DFT results

| Compound | Space group | System | Theory | Remark | Result |
|---|---|---|---|---|---|
| NiPtBi2O8 | P2/m, monoclinic | - | HSE06 hybrid DFT | - | DOS within ~0.4 eV of E_F 0.017 states/eV per atom; highest spin magnetic moment among all atomic sites 1.711 μ_B |
| IrSnTe4 | C2/m, monoclinic | - | DFT (PBEsol) | without LO-TO splitting | highest-frequency Γ mode without LO–TO splitting 170 cm^-1 |
| HfZr4C4 | I4/m, tetragonal | neutral vacant Zr site, 36-atom supercell | r2SCAN meta-GGA | - | average nearest-neighbor outward relaxation at the defect site 0.130 Å; maximum host-atom displacement 0.167 Å |
| NiCuAl | I4mm, tetragonal | (110)-oriented surface, film 4.1 angstroms in thickness | r2SCAN meta-GGA | - | DOS within ~0.2 eV of E_F 0.530 states/eV per atom |